According to the study of doping limits (r²SCAN, against HSE06's band edges), monoclinic PtSO₄ in C2/c has a n-type doping limit below the conduction-band bottom of 1.82 eV, a p-type doping limit above the valence-band top of -0.73 eV and a lower doping limit of -0.73 eV.
At the r²SCAN level, Pᵢ in rhombohedral Sc₆IrO₁₂ (scandium iridium oxide) in R3̄ (remark: may include the filling of a band) shows a binding energy of one added P atom of 4.06 eV.
At the a fit to the RPA's screening (on r²SCAN's bands) level, tetragonal KAlO₂ (potassium aluminum oxide) in I4̄2d shows an inverse range of the screening of 1.40 Å⁻¹.
At the the study of a defect (r²SCAN, against HSE06's band edges) level, Cr_Ge in tetragonal ordered Mg₀.₅Cd₀.₅GeP₂ in I4̄ shows a defect's formation energy in mid-gap, under the growth that favours it of 1.46 eV and a defect's formation energy in mid-gap on its cheapest site, under the growth that favours it of 1.46 eV.
According to r²SCAN, cubic Pd₇Cd₄Ga₆ intermetallic in Im3̄m has a net magnetic moment of 0.00 μB/atom.
At the LDA level, tetragonal Ta₄N₅ (tantalum nitride) in I4/m shows a bulk modulus of 330 GPa.
According to r²SCANh, trigonal Ni₃AlO₆ (nickel aluminum oxide) in P3̄m1 has a theoretical band gap of 0.00 eV.
At the r²SCAN level, the (001) face of tetragonal Ti₂MoIn intermetallic in P4/mmm shows an adsorption energy of O by r2SCAN of -2.744 eV.
At the r²SCAN+rVV10 level, rhombohedral Zr₂Be₁₇ intermetallic in R3̄m shows a bulk modulus of 131 GPa.
At the a calculation of effective masses (r²SCAN on HSE06's structure, without spin-orbit coupling) level, trigonal Li₂SrSiO₄ in P3₁21 shows a density-of-states mass of the electrons of 0.66 mₑ, a density-of-states mass of the holes of 9.43 mₑ, a mean hole mass of 6.50 mₑ, an electrons' least distance to the next band, among the states near their edge of 0.46 eV, an electron mass in the lightest direction of 0.67 mₑ and an electron mass in the heaviest direction of 0.68 mₑ.
At the r²SCAN level, rhombohedral CdInAsS in R3m shows a shear modulus of 23 GPa and a Young's modulus of 62 GPa.
At the r²SCAN level, the (0001) surface of hcp Hf in P63/mmc (remark: on (0001)) shows a barrier to splitting adsorbed H2O in r2SCAN of 0.31 eV, an energy of H2O's fragments side by side in r2SCAN of -3.56 eV and a transition-state energy for splitting H2O in r2SCAN of -0.462 eV.
At the r²SCAN level, V_O⁰ in rhombohedral Li₂HfMoO₆ (lithium hafnium molybdenum oxide) in R3 (at the O-rich extreme) shows a formation energy of 4.82 eV.
At the r²SCAN level, BaMo(AsO4)2 in C2/m shows a largest atomic moment of 1.03 μB, a magnetisation of 0.00 T and a lead of parallel spins over the best other order of -20 meV per magnetic atom.
According to r²SCAN, of the electrons alone, at long wavelengths, HfZrO4 in P21/c has a birefringence of 0.127 and a refractive index of 2.126.
According to HSE, orthorhombic GdSI in Pmmn has a theoretical band gap of 3.54 eV.
At the r²SCAN level, the (001) face of tetragonal La₅RuTe₄ (lanthanum ruthenium telluride) in I4/m shows an adsorption energy of whole H2 in r2SCAN of -0.28 eV.
According to r²SCAN, the (102) face of orthorhombic ZrTaSi (zirconium tantalum silicide) in Pnma has a surface energy of 2.49 J/m2.
According to r²SCAN, tetragonal CaYPt₄Si₄ (calcium yttrium platinum silicide) in P4mm has a shear modulus of 32 GPa and a Young's modulus of 89 GPa.
According to r²SCAN, cubic Sr₃CdS₄ (strontium cadmium sulfide) in P4̄3m has a density-of-states mass of the electrons of 0.33 mₑ, a density-of-states mass of the holes of 26.14 mₑ, an electrons' least distance to the next band, among the states near their edge of 1.56 eV, an electron mass in the lightest direction of 0.34 mₑ, an electron mass in the heaviest direction of 0.34 mₑ and a distance from the electrons' edge to the other spin's of 0.00 eV.
At the r²SCAN level, the (210) face of cubic Ca₃AlO (calcium aluminum oxide) in Pm3̄m shows a work function of 2.77 eV.
At the r²SCANh level, monoclinic Ca₁₅CdGe₁₆O₄₈ in Cm shows a theoretical band gap with spin-orbit coupling of 3.81 eV, a density of 5.36 g/cm³ and an energy above competing phases of 67 meV/atom.
At the r²SCAN level, trigonal Na₂Al₂O(BO₃)₂ in P3̄1c shows a density of 2.53 g/cm³, an energy above competing phases of 12 meV/atom and a cohesive energy of 5.97 eV/atom. In the lab, it shows a density of 2.532 g/cm³ (trigonal, powder, calculated from X-ray cell, X-ray Rietveld refinement).
According to r²SCAN, the (210) face of orthorhombic TiCoSi (titanium cobalt silicide) in Pnma (remark: on (210), next to Co and Ti) has an energy of NH3's fragments side by side in r2SCAN of -1.23 eV.